DFT results

- macedonite (lead titanate), Ga<sub>Pb</sub>, doped with 12.5% gallium: PBEsol (remark: doubtful) highest spin moment of any atom 0.369 μB
- CuPt-ordered AsGa<sub>2</sub>P (space group R3m, rhombohedral), V<sub>Ga</sub>[0] (next to 3 As and 1 P), cell size N<sub>atoms</sub> = 28: PW91 (remark: doubtful: the moment doesn't fit the electron count, so bands are partly filled on this k-mesh) total spin magnetic moment of the cell 0.692 μB, highest spin moment of any atom 0.266 μB
- STeZn<sub>2</sub> (space group R3m, rhombohedral), Cl<sub>S</sub>, substitution level 1/7: LDA (remark: doubtful: it includes the strain energy of another functional's geometry) substitution energy E<sub>sub</sub> 1.03 eV
- MoTe<sub>4</sub>Ti (space group C2/m, monoclinic), 2D sheet, 2-layer slab: r2SCAN DOS within ~0.2 eV of E<sub>F</sub> 0.520 states/eV per atom
- C54 TiSi2 (space group Fddd), Hf substituting for Ti, 8.33% Hf: PBE DOS within ~0.4 eV of E<sub>F</sub> 0.364 states/eV per atom
- AlCoFe<sub>2</sub>(110) surface (space group P4/mmm, tetragonal), 5.8 Å thick film: PBEsol DOS within ~0.2 eV of E<sub>F</sub> 1.095 states/eV per atom, spin polarization near E<sub>F</sub> -52.12 %, highest spin moment of any atom 2.453 μB
- BaGeScSi(010) surface (space group Amm2, orthorhombic), 4.3 Å thick film: PBE average nearest-neighbor distance 2.752 angstrom, z<sub>max</sub> − z<sub>min</sub> of the slab's atomic positions 5.057 angstrom, shortest interatomic contact 2.491 angstrom
- GeSSe (space group P2/m, monoclinic), 2D sheet, thickness 1 layer: PBE+D3(BJ) average nearest-neighbor distance 2.472 angstrom, out-of-plane distance between the outermost atoms 3.096 angstrom, a-axis lattice constant 3.498 angstrom, b-axis length 6.067 angstrom
- Al<sub>4</sub>NiZn (space group I422, tetragonal): LDA DOS within ~0.2 eV of E<sub>F</sub> 0.351 states/eV per atom
- Ga4N3Cl3 (space group Cm), sheet, 2 layers: PBE+D3(BJ) calculated energy gap 1.50 eV
- cubic aluminum phosphide: PBEsol cell volume per atom 20.4 Å³ per atom
- manganese telluride (space group Cmc2<sub>1</sub>, orthorhombic), Mn<sub>Te</sub>[0], cell size N<sub>atoms</sub> = 32: PBEsol (remark: doubtful: the moment doesn't fit the electron count, so bands are partly filled on this k-mesh) total spin magnetic moment of the cell 3.451 μB, highest spin moment of any atom 4.142 μB
- C<sub>2</sub>GeSn<sub>3</sub> (space group P3m1, trigonal): PBE a-axis lattice constant 3.820 angstrom, unit-cell edge length c 9.732 angstrom, crystal density 6.114 g/cm³, average nearest-neighbor distance 2.291 angstrom, shortest interatomic contact 2.218 angstrom
- Cl<sub>4</sub>MnNa<sub>2</sub>(010) surface (space group Pbam, orthorhombic), 5.9 Å thick film: PBEsol IP 5.16 eV
- chromium thiophosphate (space group C2/m, monoclinic), 2D sheet, 2-layer slab: rev-vdW-DF2 IP 5.84 eV
- GeCr2SiTe6 (space group R3): PBE+D3(BJ) E<sub>f</sub> -0.18 eV/atom
- InN<sub>4</sub>Sc<sub>3</sub> (space group Pmmm, orthorhombic), C<sub>N</sub> (site 3 of 5), substitution level 1/16: PBEsol substitution energy E<sub>sub</sub> 3.61 eV
- AlBN<sub>2</sub>, 2D sheet: HSE06 CBM depth below vacuum 1.66 eV
- KO<sub>3</sub>Pd<sub>2</sub> (space group R-3m, rhombohedral), Ba<sub>K</sub>, substitution level 1/8: HSE06 (remark: doubtful) calculated maximum bandgap in the neighbourhood of the Fermi energy 1.135 eV
- yttrium niobate (space group P2<sub>1</sub>, monoclinic), V<sub>O</sub>[0] (site 1 of 4), relative to the pure elements, supercell of 24 atoms: PBEsol formation enthalpy 5.36 eV
- Al<sub>3</sub>As<sub>3</sub>Ga<sub>2</sub>P<sub>2</sub>(010) surface (space group Cm, monoclinic), 5.9 Å thick film: PBEsol CBM depth below vacuum 5.10 eV
- CuSi<sub>2</sub>Zr(100) surface (space group P4/nmm, tetragonal), 3.7 Å thick film: RPBE (remark: doubtful: it includes the strain energy of another functional's geometry) surface energy γ 1.52 J/m2
- powellite (calcium molybdate), N<sub>O</sub>, doped with 12.5% nitrogen: PBE a-axis lattice constant 5.304 angstrom, unit-cell edge length c 11.66 angstrom, ⟨d<sub>NN</sub>⟩ at the dopant site 1.839 angstrom, relative variation of the volume per atom 1.317 %
- CoScTe(110) surface (space group F-43m, cubic), 6.3 Å thick film: PBEsol IP 3.23 eV